Calculated properties

Calculations on an O atom (bonded to H and C, and to Hf of the surface; donating an H bond to O) of intact adsorbed acetylacetone (enol) on hydroxylated monoclinic HfO2 (-111) facet with 2.3 terminal OH and 2.3 μ-OH groups per nm² (adsorbate coverage of 0.76 per nm²) with r2SCAN ΔSCF on r2SCAN+rVV10 geometries (remark: its lab check passed, but had no case like this; at best metastable, as a reacted form is lower; a bond of the surface opens) yield an O 1s core-level binding energy (CLBE, from the surface's pre-adsorption vacuum level, aligned to one measured peak) of 537.41 eV, an O 1s binding energy shift relative to the substrate peak of 2.20 eV, an O 1s BE shift from the substrate line (initial-state part only) of 1.12 eV and a core-hole screening contribution to the O 1s BE shift relative to the substrate signal of 1.08 eV.